Compound & Case & Functional & Remark & Result \\
\hline
wurtzite GaN containing 25 at.% scandium relative to total cations & (0001) film at +1% biaxial strain, one quasi-random Ga36Sc12N48 cell, uniform polarization reversal through the layered hexagonal structure & LDA & - & ½ΔP on switching, c-axis component 118.5 μC/cm2 \\
amorphous Ga-Zn oxide (Ga:Zn = 5:1) & O atom (bonded to 3 Ga; 3.16 Å from the defect) (the lower in coupling of 2 such) at interstitial H (charge +1; as a hydroxyl; nearest metals Ga at 2.5 Å, Ga at 2.5 Å, Zn at 2.6 Å, Zn at 2.9 Å and Ga at 3.1 Å) & r2SCAN & such values missed their lab check; a learned potential made the glass & C_Q(¹⁷O) 3.51 MHz; quadrupole asymmetry parameter η 0.81 \\
GaN:Be,O (rock salt, Be cation fraction 4.17%, O anion fraction 4.17%) & stress-free, one quasi-random Ga46Be2N46O2 cell & PBEsol & the same calculation in r2SCAN+rVV10 missed its lab check & E − Ewz 829.4 meV per formula unit \\
Ru(CH₃C(CH)C(CH₂)CH₃) adsorbate on the Ru(0001) slab & - & r2SCAN+rVV10//rev-vdW-DF2 & the same calculation in rev-vdW-DF2 missed its lab check & formation energy relative to Ru(s), CH₄(g) and H₂(g) 5.58 eV \\
vacant N site near the interface of SiO₂ on both polar faces of Al₀.₂₅Ga₀.₇₅N & 1.3 Å into the Al0.25Ga0.75N from interface 1, the metal face, (0001), of Al0.25Ga0.75N against SiO2, total charge +2, reaction: H in the N vacancy → the vacancy + H on a nearby anion & HISS & one path at one site in one model; may include a change elsewhere in the stack; not checked against measurements & Ea (forward) 1.65 eV; ETS − EFS 2.41 eV; energy of reaction (final minus initial state) -0.76 eV \\
a rearranged form of bare C54-TiSi2(001), after adsorbing 5.1 H per nm² & 1.57 nm² cell & r2SCAN+rVV10 & from a provisional projection & mean H-Si ICOHP (added H bonded to 1 Si and 1 Ti) -4.33 eV; mean H-Si bond order ICOBI (added H bonded to 1 Si and 1 Ti) 0.57; mean H-Ti ICOHP (added H bonded to 1 Si and 1 Ti) -1.35 eV; mean H-Ti bond order ICOBI (added H bonded to 1 Si and 1 Ti) 0.22 \\
aqueous ligand substitution [MoO₃(OH)]⁻ + C₆H₈O₇ → [MoO₂(C₆H₆O₇)(OH)]⁻ + H₂O & ligand, in any protonation state: citrate & r2SCAN-D4/SMD//B3LYP-D4 with no outer waters & not checked against measurements, and ωB97M-V/SMD's mean absolute error on binding constants is 8.1 log units & decadic logarithm of Keq at 25 °C 7.8 \\
HBr on the clean rutile TiO₂(110) surface & coverage 0.87 per nm², reacted: split into Br (on Ti) and H (on O), 1 Br-H bond opened & rev-vdW-DF2//r2SCAN+rVV10 & not checked against measurements; depends on the slab's thickness & reactive adsorption energy relative to the gas-phase molecule (negative = exothermic) -1.38 eV \\
Cl_O in amorphous In-Ga-Zn-O (In:Ga:Zn = 4:1:1) & at an O site originally bonded to Zn at 2.02 Å, In at 2.16 Å, In at 2.16 Å, In at 2.39 Å & HSE06 & a learned potential made the glass; not checked against measurements; one site in one model & trap depth Ec − Et (+1/-1) -0.96 eV \\
fluorinated α-Al2O3(0001), with 15.3 F per nm² & reaction AlCl* + F* + SiCl4(g) → AlCl2* + SiFCl3(g) at a top Al atom (originally bonded to 3 O and 3 F), 1.37 nm² cell & RPBE//r2SCAN+rVV10 & not checked against measurements; a state may be metastable & reaction energy of the ligand's uptake 1.03 eV \\
atomic F adsorbed on hydroxylated hexagonal La2O3(0001), with 10.0 OH per nm² & coverage 0.83 per nm² & r2SCAN+rVV10 & one of several forms of this termination; the surface is metastable, as it has a lower form & Bader charge on the adsorbate (net, positive for electron loss) -0.82 e; vacuum level shift upon adsorption 0.65 eV; magnitude of the net Hirshfeld spin moment on the adsorbate 0.00 μ_B \\
gas-phase electron-impact dissociative ionization WO(NH₂)₂ + e⁻ → NH₂⁺ + WO(NH₂) + 2e⁻ & - & ωB97M-V//ωB97X-D3(BJ) & not checked against measurements & thermodynamic energy threshold E_thr at 0 K 15.76 eV \\
O-site N in amorphous In-Ga mixed oxide ([In]:[Ga] = 1:1) & mean over sites & r2SCAN & a learned potential made the glass; not checked against measurements, and a related check on crystals missed; a single hole may be bound too weakly & effective correlation energy U -0.01 eV \\
gas-phase DI process e⁻ + Al(O₂CH)₂ → 2e⁻ + Al(O₂CH)⁺ + O₂CH & - & r2SCAN-D4//ωB97X-D3(BJ) & not checked against measurements & thermodynamic energy threshold E_thr at 0 K 11.96 eV \\
CoCl₂(101̄4) with one added CoCl₂ unit & reaction Co* + 2 Cl* + 2 H(Me2amd)(g) → Co(Me2amd)2(g) + 2 HCl(g) (Me2amd = N,N'-dimethylacetamidinate) at the added Co atom (originally bonded to 4 Cl), 1.49 nm² cell & HSE06-D3(BJ)//r2SCAN+rVV10 & r2SCAN+rVV10 missed its lab check on which materials etch; another spin state is close in energy & overall reaction energy, normalized per atom removed 2.38 eV \\
Ag substituting for one Ru atom at a depth of 4.3 Å in Al-terminated RuAl(100) & - & RPBE on rescaled rev-vdW-DF2 geometries & the same calculation in rev-vdW-DF2 missed its lab check on pure metals & reaction energy ΔE for host + Ag(s) → Ag-substituted host + Ru(s) 0.61 eV \\